compound  space group  system  method  mean atomic volume [Å³/atom]
CoNi3Ge2Si2  Pm  -  PBE  12.8
HgZnSeTe  P3m1  -  Stillinger-Weber (force field)  28.2
AlGaPAs  Pmm2  -0.8% uniaxial deformation along [010]  PET-OMAD-S (machine-learned potential)  21.4
SnSi7  Pmm2  -  GFN1-xTB (tight binding)  23.0
Bi3Ca2Ba3  P-4m2  -  PBE  41.9
V2TiHfO8  P2  (001) biaxial strain, ε = +1.6%  MACE-MPA-0 (machine-learned potential)  12.5
In5GaP6  Pm  -4.5% uniaxial strain along [010]  PET-OMat-S+D3(BJ) (machine-learned potential)  24.1
Ta5As6  P6_3/mcm  -  PBE  18.8